First-principles data

Formula & System & Method & Remark & Result \\
\hline
gas-phase reaction SiI(CH3)3 → Si(CH2)(CH3)2 + HI & - & transition-state theory on ωB97M-V with Lindemann falloff & this method missed its lab check on main-group rates; the saddle lies below the separated products & log10 of the rate coefficient in s⁻¹ at 300 °C with N$_{2}$ as bath gas at 100 Pa -13.0 \\
ordinary-density a-SiO$_{2}$ constructed with a bond-switching algorithm & reaction Si-O + H2O → Si-OH + H-O of one molecule with one Si-O bond, one bond selected for low E$_{TS}$, r = 1.63 Å, CN(attacked Si) = 4 O, CN(leaving O) = 2 Si, θ(Si–O–Si) = 130° & transition-state theory on r²SCAN+rVV10 & not checked against measurements; the glass is a bond-switching model; may be several orders of magnitude too high; no tunnelling or back reaction & log10 of the rate constant in s⁻¹ from the pre-reaction complex at 25 °C 3.7; log10 of the number of reactions per bond per second at 25 °C when equilibrated with the gas at 1 bar -0.7 \\
gas-phase reaction Mo(N(CH3)2)4 → Mo(CH3NCH2)(N(CH3)2)2 + HN(CH3)2 & - & transition-state theory on CCSD(T)//PBE0-D3(BJ) with Lindemann falloff & the same calculation in ωB97M-V missed its lab check on main-group rates; the products need a change of spin & log10 of the rate coefficient in s⁻¹ at 300 °C with N$_{2}$ as bath gas at 100 Pa -2.6 \\
gas-phase reaction SiH2Cl2 → SiCl2 + H2 & - & transition-state theory on r²SCAN-D4//PBE0-D3(BJ) with Lindemann falloff & the same calculation in ωB97M-V missed its lab check on main-group rates & log10 of the rate coefficient in s⁻¹ at 300 °C with N$_{2}$ as bath gas at 100 Pa -13.2 \\